Simulation summary

## NaTl4Br3I2 (C2/m, #12)
PBEsol results
volume: 36.1 Å³ per atom

## SrPdZn (P-6m2, #187)
vdW-DF results
volume: 25.8 Å³ per atom

## LiScAuAl (F-43m, #216)
mBEEF results
energy of formation: -0.79 eV per atom

## Al4P3As (Pmm2, #25)
HSE06 results
volume: 21.0 Å³ per atom